Q: What does r2SCAN+U give for CaNi(CO3)2 (R-3, no. 148) (absolute temperature 300 K)?
A: The frequency below which heat is carried in 100 nm grains (50%) is 99 cm-1 and the frequency below which heat is carried in 100 nm grains (90%) is 218 cm-1.